Calculated properties

DFT-HSE06 gives a Mg-for-Ga substitution (Mg_Ga) in beta-digallium triselenide in Cc (site 4a at 0 0.09 0) (remark: further charges may be stable) a (0/1−) level relative to the valence band maximum of 0.32 eV and a (0/1−) level's depth below the conduction band minimum of 1.79 eV.
r2SCAN with HSE06 band edges predicts that a vacant N site (Va_N) in 3C-aluminium nitride has a (3+/2+) level relative to the valence band maximum of 0.66 eV, a (3+/2+) level's depth below the conduction band minimum of 3.90 eV, a (2+/1+) level relative to the valence band maximum of 1.13 eV, a (2+/1+) level's depth below the conduction band minimum of 3.42 eV, a (1+/0) level relative to the valence band maximum of 4.17 eV and a (1+/0) level's depth below the conduction band minimum of 0.39 eV.
r2SCAN with HSE06 band edges predicts that interstitial H (H_i) in magnesium germanium diarsenide in I-42d has a (1+/1−) level relative to the valence band maximum of 1.04 eV and a (1+/1−) level's depth below the conduction band minimum of 0.47 eV.
DD-RSH-CAM predicts that interstitial Hf in BaHfN2 in P4/nmm (remark: further charges may be stable) has a (1+/0) level relative to the valence band maximum of 2.61 eV and a (1+/0) level's depth below the conduction band minimum of 0.00 eV.
r2SCAN with HSE06 band edges predicts that a vacant O site (Va_O) in I3O9Tl2 in P-1 (site 2i at 0.41 0.2 0.41) (remark: further charges may be stable; From another starting structure this defect rearranged the whole cell, so a lower form exists, its energies are upper limits, and its levels may be wrong) has a (2+/0) level relative to the valence band maximum of 1.19 eV and a (2+/0) level's depth below the conduction band minimum of 1.77 eV.
DFT-HSE06 predicts that a N-for-Se substitution (N_Se) in AgBi2ClSe3 in P21/m (site 2e at 0.05 0.25 0.15) has a (0/1−) level relative to the valence band maximum of 0.00 eV and a (0/1−) level's depth below the conduction band minimum of 1.10 eV.
DD-RSH-CAM gives a N-for-Te substitution (N_Te) in AgIn2SbTe2 in Cmc21 a (0/1−) level relative to the valence band maximum of 0.07 eV and a (0/1−) level's depth below the conduction band minimum of 0.48 eV.
DFT-HSE06 predicts that a N-on-In antisite defect (N_In) in InMg2N4P in Pmn21 has a (2+/0) level relative to the valence band maximum of 0.50 eV, a (2+/0) level's depth below the conduction band minimum of 2.72 eV, a (0/1−) level relative to the valence band maximum of 2.19 eV, a (0/1−) level's depth below the conduction band minimum of 1.03 eV, a (1−/2−) level relative to the valence band maximum of 2.95 eV and a (1−/2−) level's depth below the conduction band minimum of 0.27 eV.